Calculated properties

1. CH<sub>3</sub>-precovered Ir(111) (7.8 CH<sub>3</sub> per nm²) with adsorbed CH<sub>2</sub>, supercell area of 1.03 nm²: rev-vdW-DF2 (remark: the layer rearranges into a higher form than its reference, and a lower one may exist; an adsorbed state may be short-lived) shortest C-Ir distance (adsorbate C, surface Ir) 2.06 angstrom, internal C-H bond length of the adsorbate 1.10 angstrom
2. pair of neutral As and Sn atoms in vacuum, lowest electronic state identified: scalar-relativistic r²SCAN energy difference ΔE between the second-lowest and lowest electronic configurations found at a separation of 0.3 Å 0.55 eV, energy difference ΔE between the second-lowest and lowest electronic configurations found at a separation of 0.45 Å 0.21 eV, energy difference ΔE between the second-lowest and lowest electronic configurations found at a separation of 0.5 Å 0.02 eV, energy difference ΔE between the second-lowest and lowest electronic configurations found at a separation of 0.6 Å 0.22 eV, energy difference ΔE between the second-lowest and lowest electronic configurations found at a separation of 2 Å 0.77 eV, energy difference ΔE between the second-lowest and lowest electronic configurations found at a separation of 2.2 Å 0.14 eV
3. β-Si3N4(0001) with 6.0 NH2 and 6.0 NH per nm², O atom (in C12H27HfO3; bonded to C and Hf; accepting an H bond from N; one of 3 alike) of the adsorbed product of the step N-H* + Hf(OtBu)4 → N-Hf(OtBu)3* + tBuOH, coverage 0.67 per nm²: HSE06 ΔSCF on r²SCAN+rVV10 geometries (remark: not checked against measurements; the product may have lower forms) core-level O 1s binding-energy shift (relative to O bonded to C and Hf in gaseous Hf(OtBu)4) -1.34 eV
4. O vacancy in the vicinity of the a-InGa<sub>3</sub>Zn<sub>2</sub>O<sub>8</sub>/a-HfO<sub>2</sub> interface, 5.5 Å into the amorphous HfO2 from interface 2, total charge +1, reaction: H in the O vacancy → the vacancy + H on a nearby anion: DFT (r2SCAN) (remark: one path at one site in one model; not checked against measurements) activation barrier in the forward direction 2.25 eV, back-reaction barrier, E<sub>b</sub>,rev 0.22 eV, reaction energy 2.03 eV
5. product complex of the gas-phase reaction Hf(N(CH3)2)4 + Si(OH)(NH2)3 → Hf(OSi(NH2)3)(N(CH3)2)3 + HN(CH3)2, singlet; second reactant: a molecular model of a silanol on nitride; surface modeled: silicon nitride: ωB97X-D3(BJ) d(H–N) for the bond formed by the reaction 1.02 angstrom, bond order (Mayer) of the H–N bond formed on going from reactants to products 0.94
6. 180° domain wall parallel to (21-30) in GaP (wurtzite, P6_3mc), kinked IDB*, kink spacing 2½ cells, migrating by kink motion: HSE06 on r²SCAN+rVV10 geometries (remark: not checked against measurements) wall energy 272.9 mJ/m², domain-wall sideways-motion barrier per unit area (entire wall advancing one step) 194.8 mJ/m²
7. pair of neutral Be and Br atoms in vacuum, lowest-energy electronic solution found, classical scattering integral over the repulsive part of the pair potential, Br impact on Be at rest, energy as E<sub>lab</sub>: scalar-relativistic r²SCAN (remark: not checked against measurements) nuclear stopping cross section at 987 eV 393 eV Å², nuclear stopping cross section at 2960 eV 597 eV Å², nuclear stopping cross section at 9866 eV 854 eV Å², nuclear stopping cross section at 29599 eV 974 eV Å²
8. amorphous InGaZnO4, O atom (of a hydroxyl; neighbours Zn at 1.93 Å (which has 4 O), Ga at 1.96 Å (6 O); H at 0.992 Å; 0.99 Å from the defect) at interstitial H (charge -1; as a hydroxyl; nearest metals Zn at 2.2 Å, Ga at 2.2 Å, Ga at 2.6 Å, Zn at 2.8 Å and In at 3.1 Å): r²SCAN ΔSCF (remark: a learned potential made the glass; metals trap two of the electrons, and in HSE06 such forms are almost never as stable as charge +1; includes a lasting rearrangement of the glass; without the cell's charged background, about 0.2 eV higher per unit of positive charge) O 1s core-level shift (CLS) from the mean O binding energy in the pristine film 0.59 eV